DFT results

Pt3Sr2Ba2 [No. 12] by r2SCAN meta-GGA -> electrons per atom (filled shells, Ba 5p) 6.0, band centre from the Fermi level (filled shells, Ba 5p) -13.68 eV, electrons per atom (filled shells, Pt 5d) 9.5, band centre from the Fermi level (filled shells, Pt 5d) -2.58 eV
V5O9 [No. 1] by r2SCAN+U -> electrons per atom (filled shells, V 3d) 3.0, band centre from the valence band top (filled shells, V 3d) -3.50 eV, electrons per atom (filled shells, O 2p) 4.9, band centre from the valence band top (filled shells, O 2p) -4.71 eV
CoLa2Ba2Te2O12 [No. 148] by r2SCAN+U -> electrons per atom (filled shells, O 2p) 5.0, band centre from the valence band top (filled shells, O 2p) -2.38 eV
AmLa4N5 [No. 79] by r2SCAN meta-GGA -> electrons per atom (filled shells, Am 5f) 6.2, band centre from the Fermi level (filled shells, Am 5f) -0.89 eV, electrons per atom (filled shells, N 2p) 4.0, band centre from the Fermi level (filled shells, N 2p) -2.01 eV
InYTe2 [No. 156] by r2SCAN+rVV10 -> electrons per atom (filled shells, Y 4d) 1.9, electrons per atom (filled shells, In 5s) 1.9, band centre from the valence band top (filled shells, In 5s) -4.15 eV, electrons per atom (filled shells, In 5p) 1.0, electrons per atom (filled shells, Te 5s) 1.7, band centre from the valence band top (filled shells, Te 5s) -11.11 eV
NiTi3Sb2P6O24 [No. 146] by r2SCAN+U -> electrons per atom (filled shells, Sb 5p) 1.3, band centre from the valence band top (filled shells, Sb 5p) -6.37 eV, electrons per atom (filled shells, P 3p) 1.0, band centre from the valence band top (filled shells, P 3p) -7.54 eV, electrons per atom (filled shells, O 2p) 4.9, band centre from the valence band top (filled shells, O 2p) -5.40 eV
MnBi2Ba3O9 [No. 164] by r2SCAN+U -> electrons per atom (filled shells, Mn 3d) 4.9, band centre from the Fermi level (filled shells, Mn 3d) -3.89 eV, electrons per atom (filled shells, O 2p) 5.1, band centre from the Fermi level (filled shells, O 2p) -2.85 eV
InCdZr2 [No. 65] by r2SCAN meta-GGA -> electrons per atom (filled shells, In 5p) 2.5, band centre from the Fermi level (filled shells, In 5p) -2.53 eV
TaTi2Te6 [No. 12] by r2SCAN+rVV10 -> electrons per atom (filled shells, Ti 3d) 2.8, band centre from the Fermi level (filled shells, Ti 3d) -2.36 eV, electrons per atom (filled shells, Ta 5d) 4.0, band centre from the Fermi level (filled shells, Ta 5d) -3.00 eV, electrons per atom (filled shells, Te 5s) 1.8, band centre from the Fermi level (filled shells, Te 5s) -11.44 eV
C8H14O4 [No. 14] by r2SCAN+rVV10 -> electrons per atom (filled shells, C 2p) 2.8, band centre from the valence band top (filled shells, C 2p) -3.62 eV, electrons per atom (filled shells, H 1s) 0.7, band centre from the valence band top (filled shells, H 1s) -3.93 eV, electrons per atom (filled shells, O 2p) 4.7, band centre from the valence band top (filled shells, O 2p) -3.19 eV
Mn2TlKCl6 [No. 15] by r2SCAN+U+rVV10 -> electrons per atom (filled shells, K 3p) 6.0, band centre from the valence band top (filled shells, K 3p) -11.27 eV, electrons per atom (filled shells, Tl 6s) 2.0, band centre from the valence band top (filled shells, Tl 6s) -2.78 eV, electrons per atom (filled shells, Tl 6p) 0.7, electrons per atom (filled shells, Mn 3d) 5.2
La6RhSb2 [P-62m] by r2SCAN+rVV10 -> electrons per atom (filled shells, Sb 5s) 1.5, band centre from the Fermi level (filled shells, Sb 5s) -9.25 eV, electrons per atom (filled shells, Sb 5p) 3.6, band centre from the Fermi level (filled shells, Sb 5p) -2.58 eV
PrFe(CN)6·4H2O [No. 63] by r2SCAN+rVV10 -> electrons per atom (filled shells, O 2p) 5.0, band centre from the valence band top (filled shells, O 2p) -4.28 eV, electrons per atom (filled shells, N 2p) 3.6, band centre from the valence band top (filled shells, N 2p) -2.96 eV, electrons per atom (filled shells, H 1s) 0.3, band centre from the valence band top (filled shells, H 1s) -7.42 eV
La2Ga2Al [C2/m] by r2SCAN meta-GGA -> electrons per atom (filled shells, Ga 4p) 2.2, band centre from the Fermi level (filled shells, Ga 4p) -1.92 eV, electrons per atom (filled shells, Al 3p) 2.0, band centre from the Fermi level (filled shells, Al 3p) -2.86 eV
Zn3Au2CuHf3 [No. 189] by r2SCAN meta-GGA -> electrons per atom (filled shells, Hf 5d) 3.4, band centre from the Fermi level (filled shells, Hf 5d) -2.57 eV, electrons per atom (filled shells, Cu 3d) 9.7, band centre from the Fermi level (filled shells, Cu 3d) -3.47 eV, electrons per atom (filled shells, Au 5d) 9.4, band centre from the Fermi level (filled shells, Au 5d) -5.96 eV
TiPtIn2 [Cmcm] by r2SCAN meta-GGA -> electrons per atom (filled shells, Ti 3d) 2.8, band centre from the Fermi level (filled shells, Ti 3d) -1.82 eV, electrons per atom (filled shells, Pt 5d) 9.0, band centre from the Fermi level (filled shells, Pt 5d) -4.00 eV, electrons per atom (filled shells, In 5s) 1.1, band centre from the Fermi level (filled shells, In 5s) -6.30 eV